compound	symmetry	case	method	result	measured
Zr2N	I41/amd, No. 141	-	PBEsol	energy of formation -1.4 eV per atom	-
Hf2AlO	P63/mmc, No. 194	with the lattice vectors of Ti2AlO	HSE06	calculated band gap 0.0 eV	-
ScTiPd4Al2	P4/mmm	-	MACE-MPA-0 (machine-learned potential)	bulk modulus 130 GPa	-
Nb2V3Al	R-3m, No. 166	-	r²SCAN	density of states within about 0.4 eV of the Fermi level 1.050 states/eV per atom	-
AgMnInTe3	P1, No. 1	-	r2SCANh	net moment 0.0 μB per atom	-
arsenopyrite-type FeAsTe	-	-1% strain applied along the [010] axis	HSE06	lattice constant a 6.161 Å; lattice constant b 6.048 Å; lattice constant c 6.189 Å; density 8.180 g/cm³; mean distance to the nearest neighbour 2.386 Å; shortest distance from Te to its first shell of neighbours 2.547 Å	unstrained FeAsTe (arsenopyrite type, P21/c): density = 7.98 g/cm³ (298 K, X-ray density)
CdInAlSe3Te	P1, No. 1	+1.2% strain applied along the [100] axis	r²SCAN	lattice constant a 5.957 Å; lattice constant b 5.941 Å; lattice constant c 7.087 Å; density 4.997 g/cm³; mean distance to the nearest neighbour 2.508 Å; shortest distance from Al to its first shell of neighbours 2.406 Å	-
NiCu4	I4/m, No. 87	+1.2% equibiaxial strain in (001)	r2SCAN+rVV10	calculated band gap 0.0 eV	unstrained Cu0.8Ni0.2 (alloy): band gap = 0 eV (metallic, no gap)